DFT results

DFT-r2SCAN run on substitutional Mn (Si site) at the (111) twin boundary of NiSi in the MnP structure, 2.63 solutes per nm² of boundary (remark: the solute's site lies off the boundary plane; the solute changed the boundary's structure) finished: shortest Mn-Ni contact = 2.40 Å, shortest Mn-Si contact = 2.64 Å, net Bader charge of the Mn solute atom = 0.79 e, dilation normal to the GB plane relative to the clean GB = -0.02 Å, manganese solute magnetic moment = 3.79 Bohr magnetons